Computed values

With DFT (r2SCAN), we obtain for Sr3Ag4Zn4 (Immm) an average volume per atom of 24.0 Å^3/atom.
Calculations on barium nickel rhodium silicide (Ba2NiRhSi2) (P-4m2) with r2SCAN+rVV10 yield a magnetization M of 0.00 μB/atom.
Calculations on thallium copper uranium selenide (TlCuUSe4) (P21/m) with r2SCAN+rVV10 yield a formation energy of -0.83 eV atom⁻¹.
Calculations on NaAuThTe3 (Cmcm) with r2SCAN+rVV10 yield a calculated minimum vertical gap between the valence and conduction bands of 1.10 eV and a calculated energy gap including spin-orbit interaction of 1.00 eV.
Calculations on Ca2Ir2Zn3 (C2/m) with DFT (r2SCAN) yield a L* value of 79, a CIELAB a* of -1, a CIE b* of 8 and a C* value in CIELAB color space of 8.
Calculations on scandium gold tin nitride (Sc4AuSnN2) (P-6m2) with DFT (r2SCAN) yield a Sc 3d orbital occupancy per atom of 1.7, a centroid of the occupied Sc 3d PDOS (E_F = 0) of -2.72 eV, an Au 5d orbital occupancy per atom of 9.6, a centroid of the occupied Au 5d PDOS (E_F = 0) of -4.91 eV, a Sn 5s orbital occupancy per atom of 1.5 and a centroid of the occupied Sn 5s PDOS (E_F = 0) of -7.47 eV.
Calculations on Sc8CP3Se3 (R-3m) with DFT (r2SCAN) (remark: metallic, and in good metals electrons carry most of the heat) yield a B/G of 1.42, a longitudinal elastic wave velocity (v_l) of 6.48 km/s, a transverse wave speed c_T of 3.91 km/s, a Debye velocity of 4.32 km/s, a Debye temperature (Θ_D) of 474 K and a glass limit of κ_lat of 1.1 W m-1 K-1.
With r2SCAN + SOC, we obtain for sodium lanthanum tin sulfide (Na3La3SnS8) (R-3m) a hole-band spin splitting of 0.00 meV, a spin-splitting parameter α of the valence band of 0.00 eV Å, a conduction-band spin splitting of 0.00 meV and a SOC-induced spin-splitting parameter α (conduction band) of 0.00 eV Å.
With r2SCAN+rVV10, we obtain for Y4BiTeSe2 (P2/m) a L* value of 60, a CIELAB a* of 7, a CIE b* of 0.00 and a C* value in CIELAB color space of 7.
Calculations on La15In4Al (P4/mmm) with DFT (r2SCAN) yield a K_0 of 37 GPa.
With DFT (r2SCAN), we obtain for Np2O2Te (I4/mmm) a minimum Np–O interatomic distance of 2.35 Å and a minimum Np–Te interatomic distance of 3.48 Å.
Calculations on Ba2Pt4BiSb3 (P-4m2) with r2SCAN+rVV10 yield an unscreened intraband plasma energy of 3.89 eV, a lowest unscreened intraband plasma energy over electric-field directions of 2.36 eV, a first (lowest) plasmon energy of 12.19 eV, a plasmonic quality factor −ε_1/ε_2 at 633 nm of 0.26, an α_s (opaque sample) of 44 % and a visible light transmission (VLT) through a 10 nm film of 39 %.
With r2SCAN+U, we obtain for copper nickel aluminum fluoride (CuNiAlF6) (P-31c) an effective mass of holes in the a–b plane of 32 m₀ and a hole effective mass along the c axis of 20 m₀.
With hybrid DFT (HSE06), we obtain for LaO(OH) (P21/m) a calculated band-gap energy of 5.43 eV.
With r2SCAN+rVV10, we obtain for C48H26S2 (C2) a minimum C–H interatomic distance of 1.08 Å, a smallest carbon–carbon separation d_min of 1.21 Å and a minimum C–S interatomic distance of 1.73 Å.
With DFT (r2SCAN), we obtain for Gd(IO3)3 (P21/c) an average QTAIM atomic volume of Gd of 14.2 Å³, an average QTAIM atomic volume of I of 16.4 Å³ and an average QTAIM atomic volume of O of 15.1 Å³.